radium manganese tungsten oxide (Ra2MnWO6) in Fm-3m by r2SCAN+U => modulus of the oxygen nuclear quadrupole coupling e²Qq/h 1.75 MHz, highest nuclear quadrupole resonance frequency of oxygen 0.525 MHz
BaTeCl6 in C2/m by r2SCAN+rVV10 => electron effective mass 0.57 m_0
Ni-Rh compound NiRh3 in Pmmm by r²SCAN => μ_0M_s 0.37 T, spin polarization of the density of states at the Fermi level -4 %
C30H22N8O2 in P-1 by r2SCAN+rVV10 => electron density-of-states effective mass 6.2 m_0, effective density of states in the conduction band at 300 K 3.8e+20 cm^-3, energy separation to the next conduction band 0.98 eV, effective mass of holes 4.3 m_0, m*_DOS,h 4.0 m_0, effective density of states in the valence band at 300 K 2e+20 cm^-3
antiperovskite AlY3C by r²SCAN => average QTAIM atomic volume of Y 17.4 Å³, average QTAIM atomic volume of Al 44.9 Å³, average QTAIM atomic volume of C 19.5 Å³
Pt-Ti-Al compound Pt2TiAl in I4/mmm by r²SCAN => plasma frequency ωp 5.02 eV, √⟨v_F²⟩ 4.48 ×10⁵ m/s, bulk resistivity × electron mean free path 9.90 ×10⁻¹⁶ Ω m², minimum plasma energy ħω_p 2.64 eV, Drude plasma energy (maximum over directions) 5.86 eV, best-axis ρλ 7.45 ×10⁻¹⁶ Ω m²
potassium lanthanum samarium sulfide (K3La2SmS6) in C2/m by r2SCAN+rVV10 => hole effective mass along [010] 1.1 m_0, mh* along a 1.1 m_0, hole effective mass perpendicular to the ab plane 3.7 m_0
magnesium gallium bromide (MgGa2Br8) in C2/m by r2SCAN+rVV10 shifted to the HSE06 gap => refractive index nb at 589 nm 1.85, index of refraction at 43° to the a-axis for a wavelength of 589 nm 1.91, principal refractive index at 589 nm (axis inclined 41° to c) 1.92